Computed values

formula; symmetry; theory; calculated electronic band gap [eV]
tetragonal Be₂PoSe; I4̄2d, tetragonal; HSE06; 2.49